Calculated properties

We ran PBE0-D3(BJ)//ωB97X-D3(BJ) on gaseous GeH2(GeH3) (name: (germyl)dihydridogermanium) (remark: not checked against measurements) and found that its vertical IE is 8.19 eV, its IP_ad is 7.46 eV, its E(neutral) − E(anion) with both at the neutral equilibrium geometry is 1.20 eV, its electron affinity E(optimized neutral) − E(optimized anion) is 2.03 eV and its VDE of the anion is 2.67 eV.